Calculated properties

crystal & case & functional & remark & result \\
\hline
Si–N bond cleavage by aqueous HF$_{2}$⁻ in the silicon nitride cluster model Si(OH)$_{3}$-NH$_{2}$ & 2 additional explicit H₂O, etchant at 1 mol L⁻¹, associative reaction path & LC-ωPBE-D3(BJ)/SMD//B3LYP-D4 & this method missed its lab check; the change with temperature is unreliable; ωB97M-V's Si-N barriers are far below those from measured etch rates & log10 of the Eyring rate per bond in s⁻¹ (80 °C, 1 mol/L of etchant) 5.2 \\
the aqueous cleavage of the Sn-O bond of Sn(OH)3-OIn(OH)2(H2O) (a cluster model of an oxide of In, Ga, Zn or Sn, such as IGZO or ITO) by OH⁻ & 3 further explicit waters, etchant at 1 mol/L, hydrolysis & ωB97M-V/C-PCM//B3LYP-D4 & this method missed its lab check; the change with temperature is unreliable; the metal has fewer neighbors than in many solids, so may react far more easily than its film; the metal may hold too few waters; ωB97M-V's barriers on metals are below measured ones; forms with a further bridge, which can be much lower, were left out & log10 of the Eyring rate per bond in s⁻¹ (80 °C, 1 mol/L of etchant) 5.3 \\
acidic Hf–O hydrolysis (cluster: HfF$_{3}$-OHf(OH)$_{3}$, model for: HfO$_{2}$, etchant: aq. H$_{3}$O⁺) & hydrolysis reaction, 3 additional explicit waters, etchant concentration 1 mol/L & LC-ωPBE-D3(BJ)/SMD//B3LYP-D4 & this method missed its lab check; the change with temperature is unreliable; the metal has fewer neighbors than in many solids, so may react far more easily than its film; the metal may hold too few waters; ωB97M-V's barriers on metals are below measured ones; forms with a further bridge, which can be much lower, were left out & log10 of the Eyring rate per bond in s⁻¹ (80 °C, 1 mol/L of etchant) 2.3; log10 of the Eyring rate per bond in s⁻¹ (160 °C, 1 mol/L of etchant) 4.2 \\
the aqueous cleavage of the Sc-O bond of Sc(OH)F(H2O)-OSc(OH)2(H2O) (a cluster model of Sc2O3) by HF & 3 further explicit waters, etchant at 1 mol/L, a path on which the metal first binds the new group & PBE0-D3(BJ)/SMD//B3LYP-D4 & this method missed its lab check; the change with temperature is unreliable; the metal has fewer neighbors than in many solids, so may react far more easily than its film; the metal may hold too few waters; ωB97M-V's barriers on metals are below measured ones; forms with a further bridge, which can be much lower, were left out & log10 of the Eyring rate per bond in s⁻¹ (80 °C, 1 mol/L of etchant) 6.7 \\
the aqueous oxidation of the Ge-Si bond of Ge(OSiH3)(SiH3)2-SiH3 (a cluster model of SiGe under its native oxide) by H2O2 & 3 further explicit waters, etchant at 1 mol/L, multistep oxidation & ωB97M-V/C-PCM//B3LYP-D4 & this method missed its lab check; the change with temperature is unreliable; ωB97M-V's barriers for Ge and SiGe are far above those from measured etch rates & log10 of the Eyring rate per bond in s⁻¹ (80 °C, 1 mol/L of etchant) -4.0 \\
aqueous etching of the Si–O linkage of the cluster Si(OH)$_{3}$-OC(O)CH$_{3}$, a model of deposited SiO$_{2}$, by HF$_{2}$⁻ anions & 3 additional explicit H₂O, etchant at 1 mol L⁻¹, associative reaction path & r2SCAN-D4/SMD//B3LYP-D4 & this method missed its lab check; the change with temperature is unreliable & log10 of the Eyring rate per bond in s⁻¹ (80 °C, 1 mol/L of etchant) 8.4 \\
oxidative attack of aqueous H$_{2}$O$_{2}$, together with HF, on the Ge–Si bond of the SiGe model cluster GeH(OH)$_{2}$-SiH$_{3}$ & 3 extra waters included explicitly, relative to the preassociated etchant at 1 M, multistep oxidation path & LC-ωPBE-D3(BJ)/SMD//B3LYP-D4 & this method missed its lab check; the change with temperature is unreliable; B3LYP-D4 and ωB97M-V disagree, so the saddle may be misplaced; ωB97M-V's barriers for Ge and SiGe are far above those from measured etch rates & log10 of the Eyring rate per bond in s⁻¹ (80 °C, 1 mol/L of preassociated etchant) -5.5 \\
acid-assisted hydrolytic rupture of the Si–Br bond in Si(SiH$_{3}$)$_{3}$–Br (a cluster mimicking halogen-etched silicon) by the H$_{3}$O⁺ ion in aqueous media & 6 additional explicit H₂O, etchant at 1 mol L⁻¹, associative reaction path & r2SCAN-D4/SMD//B3LYP-D4 & this method missed its lab check; the change with temperature is unreliable; probably too high, as the hydronium must stay beside the bond & log10 of the Eyring rate per bond in s⁻¹ (80 °C, 1 mol/L of etchant) 5.7; log10 of the Eyring rate per bond in s⁻¹ (160 °C, 1 mol/L of etchant) 5.1 \\